DFT results

a single Ru adatom on the Cu_0.75Au_0.25 top layer of Cu(100) was studied in transition-state theory on RPBE with r2SCAN+rVV10's prefactor (remark: not checked against measurements; the adatom is metastable, as it's lower once it enters or rearranges the surface; the added element's arrangement is assumed), where its rate per path of hopping in the easiest direction (25 °C) equals 46 s⁻¹, its rate per path of hopping in the easiest direction (100 °C) equals 7400 s⁻¹, its rate per path of hopping in the easiest direction (250 °C) equals 2.4e+06 s⁻¹ and its rate per path of hopping in the easiest direction (400 °C) equals 6.1e+07 s⁻¹.